formula, symmetry, functional, net magnetic moment [μB per atom]
AgScCs2C6, #38, GGA-PBEsol, 0.0
BaThBr6, R-3, r²SCAN+rVV10, 0.0
Cr2CaO6, #15, r²SCAN+rVV10, 0.2
LuZnGaO4, R3m, r²SCAN, 0.0
BaBeF4, I41/a, r²SCAN, 0.0
KTaN2, P63/mmc, r²SCAN+rVV10, 0.0
RhThAs, #216, r²SCAN, 0.0
MnZnGeO4, #62, r²SCAN+U, 0.0
TiHfSr2O6, #12, r²SCANh, 0.0
ThI2Br2, #82, r²SCAN+rVV10, 0.0
MnNaF4, #109, r²SCAN+U, 0.7
EuNi2Ir3, P6/mmm, r²SCAN, 1.0
VSbO4, P1, r²SCAN+rVV10, 0.0
SnSrS2, #14, r²SCAN+rVV10, 0.0
Ga2Os2U, #70, GGA-PBE, 0.0
CuMnSeI, I212121, r²SCAN, 0.0
Be2BaP2, #62, GGA-PBE, 0.0
La2RbAsS2, #164, r²SCAN+rVV10, 0.0
CaHfO3 (calcium hafnium oxide), #63, r²SCANh, 0.0
Co2Cs8Se6I3, #8, r²SCAN+rVV10, 0.0
Co5Li, #12, GGA-PBE, 1.4
MgLiRbI4, #82, r²SCAN, 0.0
Hg3Na2S4, #72, r²SCAN+rVV10, 0.0
KIO4, P2/c, r²SCAN, 0.0
PtSbAs, #198, r²SCAN, 0.0
SrPbO3 (strontium metaplumbate), #62, GGA-PBE, 0.0
CoCsBr3, #194, GGA-PBE, 0.0
CoBeF5, #15, r²SCAN+U, 0.0
Ti3Co2H10, I4/mmm, r²SCAN, 0.0
H3OCl, #160, r²SCAN+D4, 0.0
CoFr2O3, #12, r²SCAN+U, 0.0
CuInP2S6 (copper indium phosphorus sulfide), #159, r²SCAN+rVV10, 0.0